Compound; Theory; Result
rock-salt LaSb; r2SCAN+D3(BJ); electronic DOS in a window of about ±0.4 eV centered on the Fermi energy 0.107 states/eV per atom
rock-salt AlAs; PBE+D3(BJ); "electronic DOS in a window of about ±0.2 eV centered on the Fermi energy 0.423 states/eV per atom; average vF 7.436 10⁵ m/s"